Calculated properties

Ag2Fe2Rh8Al3Ga in I4/mmm
functional: r2SCAN meta-GGA
remark: doubtful: it includes the strain energy of another functional's geometry
E_f: -0.5 eV per atom

Sc4InS2 in Cmcm, neutral Sc vacancy (10-fold site), 28-atom cell, from the pure elements
functional: AM05
remark: doubtful: it includes the strain energy of another functional's geometry
E_form: 2.3 eV